transition-state theory on HSE06-D3(BJ)//r2SCAN+rVV10 run on a-SiO2 slab with 4.1 surface OH per nm², reaction [C8H11O2Si]* + Ru(tmm)(CO)3 → [C8H11O2Si]Ru(tmm)(CO)2* + CO (Ru(tmm)(CO)3 = tricarbonyl(trimethylenemethane)ruthenium) at a full inhibitor layer of trimethoxy(phenyl)silane (bound by SiPh(OMe)3 + H* → SiC8H11O2* + CH4O; 2.1 per nm²), less one molecule per cell,, A = 1.45 nm², P = 10 Pa (remark: not checked against measurements; an unconfirmed saddle; one patch of a glass that a learned potential made; the reference layer relaxed to a lower form; the separated products may be too high; the slab has a lower form; with estimated vibrations) finished: log10 of the net rate per site in s⁻¹, ignoring competing reactions (150 °C) = -21.6, log10 of the net rate per site in s⁻¹, ignoring competing reactions (250 °C) = -17.8, log10 of the net rate per site in s⁻¹, ignoring competing reactions (350 °C) = -15.2